Computed values

| Crystal | Symmetry | System | Method | Remark | Result |
|---|---|---|---|---|---|
| YAgCu | I4mm, #107 | - | DFT (PBEsol) | - | Debye temperature from elastic constants 254.9 K |
| SbAlTe3 | P21/m | (010) surface, 6.1 Å film | hybrid DFT (HSE06) | doubtful: it includes the strain energy of another functional's geometry | surface energy per unit area 0.22 J/m² |
| Sn₂Pb₂HgSe₅ | Cm, #8 | - | DFT (PBEsol) | - | formation energy -0.40 eV/atom |
| Zn₂Ga₂Al₃ | P-1, #2 | neutral Ga vacancy defect, 28-atom cell | WC | - | density of states N(E) averaged over approximately E_F ± 0.4 eV 0.375 states/eV per atom |